DFT results

formula  symmetry  system  theory  result
(100)-oriented SrAg$_2$GeSi surface  I4mm  film thickness 6.6 Å  DFT-PBEsol  surface formation energy 1.06 J/m²
Zr$_2$GaC  R3m  Li dopant on a Ga site (Li$_{\mathrm{Ga}}$), 1 of 7 replaced  r2SCAN+SOC  electronic DOS in a window of about ±0.4 eV centered on the Fermi energy 0.443 states/eV per atom
(100)-oriented Mg$_4$RhNi surface  I422  film thickness 6.2 Å  DFT (r2SCAN)  work function 3.46 eV
Mg$_3$Sc$_6$O  R$\bar{3}$m  neutral Sc vacancy (V$_{\mathrm{Sc}}$) (site 2 of 2), 40-atom simulation cell, with respect to the elemental phases  DFT-PBEsol  formation enthalpy 1.45 eV